DFT results

Q: What does HSE06 give for InGa2N3 (Cmc21)?
A: The V/N is 12.6 Å³/atom.

Task: estimate the r²SCAN result for TiSnO<sub>4</sub> (I4<sub>1</sub>md, No. 109).
Answer: shear modulus 103 GPa and Young's modulus of elasticity 268 GPa

Task: estimate the r²SCAN result for KBeCl2F (Pnma).
Answer: net magnetization 0.00 μB per atom

Q: What does r2SCAN+rVV10 give for Ga<sub>3</sub>Al<sub>6</sub>Sb<sub>5</sub>As<sub>4</sub> (Imm2, No. 44)?
A: The formation energy with respect to competing phases is 29 meV/atom.

Q: What does r2SCAN+rVV10 give for Cu<sub>2</sub>ZnGaSi<sub>2</sub>P<sub>3</sub>S<sub>3</sub> (P2, No. 3)?
A: The incompressibility is 95 GPa.

Task: estimate the r²SCAN result for ErScZr2Ru4 (P4/mmm) (remark: 4f moments left out).
Answer: net magnetization 0.00 μB per atom

Q: What does r²SCAN give for FeB2 (P6/mmm)?
A: The E<sub>form</sub> is 0.07 eV/atom.

Task: estimate the r²SCAN result for Zn<sub>4</sub>BeO<sub>5</sub> (Imm2, No. 44).
Answer: volumetric mass density 5.47 g/cm3 and cohesive energy 4.23 eV/atom